First-principles data

We ran PET-OMat-S (machine-learned potential) on hexagonal LaNiZn intermetallic in P-62m and found that its ΔH_f is -0.41 eV atom⁻¹.
When a (111)-oriented fcc scandium surface (8.1 Å film) is calculated with SCAN (remark: doubtful: it includes the strain energy of another functional's geometry), the surface energy γ is 1.30 J m-2.
We ran PBEsol on monoclinic tin germanide Sn4Ge3 in C2/m and found that its shortest interatomic distance is 2.809 Å.
We ran PBEsol on orthorhombic tantalum hafnium titanium silicide Ta3HfTi4Si8 in Pmm2 (remark: doubtful: it includes the strain energy of another functional's geometry) and found that its ΔH_f is -0.48 eV atom⁻¹.
We ran PBEsol on a neutral Sb(i) center in monoclinic In6SbAs4P in Cm (36-atom cell, from the pure elements) (remark: doubtful) and found that its ΔE_f is 2.31 eV.
We ran r2SCAN on a Se(P) center (next to 4 In) in orthorhombic indium gallium phosphide In4GaP5 in Imm2 (10% Se) and found that its lattice parameter along the a axis is 4.143 Å, its unit-cell edge length b is 20.84 Å, its unit-cell edge length c is 5.845 Å, its average nearest-neighbor distance at the 4-coordinate dopant site is 2.723 Å and its per-atom volume change ΔV/V_0 is 2.746 %.
When a sheet of HfSSe in P21/m (3 layers) is calculated with r2SCAN+D3(BJ), the VBM depth below vacuum is 6.15 eV.
We ran LDA on orthorhombic Au3Cu3Sn2 intermetallic in Amm2 and found that its lattice parameter along the a axis is 4.239 Å, its unit-cell edge length b is 6.020 Å and its unit-cell edge length c is 10.10 Å.
We ran PBE on a (10-10)-oriented alpha-manganese(II) telluride surface (11.0 Å film) (remark: not the ground state) and found that its surface energy γ is 0.41 J m-2.
When a neutral Ta(i) center in tetragonal TaSTe in I-4m2 (24-atom cell, from the pure elements) is calculated with r2SCAN, the ΔE_f is -1.07 eV.
We ran PBE on a Ga(Si) center (site 2 of 2) in orthorhombic NiSi3P4 in Fmm2 (under +0.75% of biaxial strain in the (110) plane, 1 in 12) (remark: doubtful: it includes the strain energy of another functional's geometry) and found that its substitution energy is -0.03 eV.
We ran r2SCAN on a (010)-oriented monoclinic NaLi2Sc3N3Cl3 surface in Cm (10.0 Å film) and found that its VBM depth below vacuum is 4.74 eV.
When a neutral V(Mo) center in orthorhombic tungsten molybdenum carbide WMoC2 in Pmm2 (32-atom cell) is calculated with PBEsol, the average outward breathing displacement of the defect's nearest neighbours is 0.101 Å and the maximum change in position of a host atom is 0.106 Å.
When rhombohedral yttrium aluminum nitride YAlN2 in R-3m is calculated with HSE06, the calculated minimum vertical band gap is 3.332 eV.
We ran PBE on a neutral H vacancy (site 3 of 4) in CaMgH4 in P21/m (24-atom cell) and found that its total magnetic moment per cell is 1 μ_B and its maximum site-projected spin moment is 0.056 μ_B.
When a (0001)-oriented β-tin(IV) nitride surface (5.2 Å film) is calculated with PBE+D3(BJ) (remark: doubtful: it includes the strain energy of another functional's geometry), the surface energy γ is 1.77 J m-2.